According to HSE06, tetragonal potassium nickel oxide K2NiO2 (I4/mmm) has a formation energy of -1.32 eV per atom.